{"compound": "FeGaN2", "space_group": "P3m1, trigonal", "method": "r2SCAN", "bulk modulus [GPa]": 185}
{"compound": "Ti2GeWN6", "space_group": "Ibca, orthorhombic", "method": "r2SCAN", "volume [Å³/atom]": 10.5}
{"compound": "Cd2Ga3P3Se2", "space_group": "P21, monoclinic", "method": "r2SCAN+rVV10", "volume [Å³/atom]": 23.1}
{"compound": "Y3NiBS7", "space_group": "P63", "method": "r2SCAN", "lowest optical vibration at Γ [cm⁻¹]": 65}
{"compound": "CsK2CuGe4", "space_group": "Pnma, orthorhombic", "method": "HSE06", "theoretical least direct gap [eV]": 0.82, "theoretical band gap with spin-orbit coupling [eV]": 0.81}
{"compound": "Mg2CoSe3", "space_group": "Cmc21, orthorhombic", "method": "r2SCAN+U", "magnetic moment [μB/atom]": 0.00}
{"compound": "CuGa2O4", "space_group": "Imma, orthorhombic", "method": "r2SCAN+U", "density [g/cm³]": 6.17, "energy above competing phases [meV/atom]": 26, "experiment": "CuGa2O4 (spinel, Fd-3m): density 6.17 g/cm³ (X-ray density)"}
{"compound": "Ag4Se", "space_group": "Pmn21", "method": "r2SCAN+rVV10", "formation energy [eV/atom]": -0.06}
{"compound": "FeTaO4", "space_group": "P21/c, monoclinic", "method": "r2SCAN+U+rVV10", "largest atomic moment [μB]": 3.92, "magnetisation [T]": 0.00, "lead of parallel spins over the best other order [meV per magnetic atom]": -72, "experiment": "FeTaO4 (P42/mnm): ordered moment 2.96 μB (for Fe, 77 K)"}
{"compound": "MgGa2GeO6", "space_group": "Imma, orthorhombic", "method": "r2SCAN", "formation energy [eV/atom]": -2.17}
{"compound": "Cu2GeO4", "space_group": "I41/a", "method": "HSE06+D3", "magnetic moment [μB/atom]": 0.00}
{"compound": "Gd2TiO5", "space_group": "Pnma", "method": "r2SCAN", "remark": "the magnetic order is undecided", "magnetic moment [μB/atom]": 0.00}